Computed values

Compound, Case, Theory, Remark, Result
gas-phase reaction LaCp2(hmds) → LaCp2 + hmds, hmds: bis(trimethylsilyl)amido, PBE0-D3(BJ), not checked against measurements, reaction entropy at a temperature of 298 K and a pressure of 1 bar 237 J/(mol K)
gas-phase metathesis Ni(C3H5)(C5H5) + GeH₄ → NiH(C5H5) + GeH₃CH₂CHCH₂, -, ωB97X-D3(BJ), -, S(products) − S(reactants) at 298 K and 1 bar 73.8 J/(mol K); ZPE correction to ΔH_rxn -5.0 kJ/mol
the gas-phase abstraction Al(N(CH3)2)3 + Br → Al(CH3NCH2)(N(CH3)2)2 + HBr, -, ωB97X-D3(BJ), -, S(products) − S(reactants) at 298 K and 1 bar 46.1 J/(mol K); ZPE correction to ΔH_rxn -20.5 kJ/mol
gas-phase reaction HfCpCl3 → HfCpCl2 + Cl, -, PBE0-D3(BJ), not checked against measurements, reaction entropy at a temperature of 298 K and a pressure of 1 bar 135 J/(mol K)